compound	space group	case	functional	remark	work function Φ [eV]
Ni₈V	I4/mmm, #139	(101) surface plane, 9.4 Å thick	r2SCAN	doubtful	4.68